First-principles data

Formula; Symmetry; Functional; Result
TiCeNa2Cl8; P2/m; r2SCAN+U+rVV10; "E(VB) − E(VB−1) in the spin channel of the valence-band maximum 1.17 eV; separation of the valence-band edges of the two spin channels 2.53 eV"
BaMnBiF; P4/nmm; r2SCAN+rVV10; E(VB) − E(VB−1) in the spin channel of the valence-band maximum 0.00 eV
BaCu2(PO4)2; P-1; DFT-r2SCAN; E(VB) − E(VB−1) in the spin channel of the valence-band maximum 0.21 eV
Ta3PuTl2O12; R-3m; DFT-r2SCAN; E(VB) − E(VB−1) in the spin channel of the valence-band maximum 0.08 eV
MnNbO3F; P21/m; r2SCAN+U; E(VB) − E(VB−1) in the spin channel of the valence-band maximum 0.00 eV
FeHBr4; Cc; r2SCAN+U+rVV10; E(VB) − E(VB−1) in the spin channel of the valence-band maximum 0.01 eV
Cr2CaO4; Cmcm; r2SCAN+U; E(VB) − E(VB−1) in the spin channel of the valence-band maximum 0.00 eV
InGdI; P-3m1; r2SCAN+rVV10; E(VB) − E(VB−1) in the spin channel of the valence-band maximum 0.19 eV
EuLi2GeO4; I-42m; DFT-r2SCAN; E(VB) − E(VB−1) in the spin channel of the valence-band maximum 0.00 eV
WNb2O6; P4_2/mnm; r2SCAN+U; E(VB) − E(VB−1) in the spin channel of the valence-band maximum 0.68 eV
C10H14CoN8O2; C2/m; r2SCAN+rVV10; E(VB) − E(VB−1) in the spin channel of the valence-band maximum 0.11 eV
TlCm3O6; Cmc2_1; DFT-r2SCAN; E(VB) − E(VB−1) in the spin channel of the valence-band maximum 0.06 eV
Rb3Ca2UO6; C2/m; r2SCAN+U; "E(VB) − E(VB−1) in the spin channel of the valence-band maximum 1.47 eV; separation of the valence-band edges of the two spin channels 1.38 eV"
CeCrP2O8; P-3; r2SCAN+U; "E(VB) − E(VB−1) in the spin channel of the valence-band maximum 1.86 eV; separation of the valence-band edges of the two spin channels 1.05 eV"
RbPuH2Br8; P-1; r2SCAN+rVV10; E(VB) − E(VB−1) in the spin channel of the valence-band maximum 0.00 eV
YbPS4; I4_1/acd; DFT-r2SCAN; E(VB) − E(VB−1) in the spin channel of the valence-band maximum 0.00 eV